- Hf2TiS6 (hafnium titanium sulfide), 2D sheet, under an in-plane biaxial strain of +1%: vdW-DF ionization energy 6.42 eV
- Sb4Se3Te3, 2D sheet, under an in-plane biaxial strain of +3%: LAK (remark: doubtful) ionization energy 5.11 eV
- SnGeBi4Te8, 2D sheet, under an in-plane biaxial strain of +3.6%: HSE06@PBE ionization energy 5.41 eV
- CdBr2, sheet: DFT-PBE ionization energy 7.30 eV
- WSeTe, 2D sheet: DFT-PBEsol (remark: doubtful) ionization energy 4.66 eV
- cesium fluoride (CsF), 2D sheet: HSE06@PBE ionization energy 6.79 eV
- zirconium dichloride (ZrCl2), 2D sheet: DFT-r2SCAN ionization energy 4.72 eV
- Ge2SSe, sheet, +0.5% biaxial strain in its plane: DFT-PBE (remark: doubtful: it relaxed to a cell whose proportions differ from the given one's by over 8%) ionization energy 5.12 eV
- BN, sheet: DFT-PBE ionization energy 5.93 eV
- Mo2SeS3, 2D sheet, under an in-plane biaxial strain of +1.6%: DFT-PBE (remark: doubtful) ionization energy 5.46 eV
- MnP2GeSe6, 2D sheet: DFT-PBE ionization energy 4.93 eV
- Mo4Se7S, sheet, -1% biaxial strain in its plane: HSE06@PBE (remark: doubtful) ionization energy 5.34 eV
- InGa5Te6 (indium gallium telluride), 2D sheet, under an in-plane biaxial strain of -2.4%: r2SCAN+D3(BJ) ionization energy 5.10 eV
- WMoS4, sheet: DFT-PBEsol ionization energy 5.84 eV
- BiAsS3, 2D sheet: DFT-PBEsol ionization energy 6.04 eV
- PbZrBr6 (lead zirconium bromide), 2D sheet, under an in-plane biaxial strain of +3%: rSCAN ionization energy 7.47 eV
- WCrO6 (tungsten chromium oxide), 2D sheet: DFT-PBE (remark: doubtful) ionization energy 7.77 eV
- BiSb3Te6, 2D sheet: DFT-PBE ionization energy 4.48 eV
- PTeAsSe2, sheet: DFT-r2SCAN (remark: doubtful) ionization energy 4.76 eV
- Pt2SSe3, 2D sheet: DFT (LDA) (remark: doubtful) ionization energy 5.89 eV
- InSbS3, sheet: revTPSS ionization energy 6.03 eV
- SnPtS4 (tin platinum sulfide), 2D sheet, same cell size and shape as SnPtSe4: DFT-r2SCAN ionization energy 6.64 eV
- InTe, sheet: DFT (LDA) ionization energy 5.62 eV
- Pt3SSe5, sheet: DFT-HSE06 (remark: doubtful) ionization energy 6.15 eV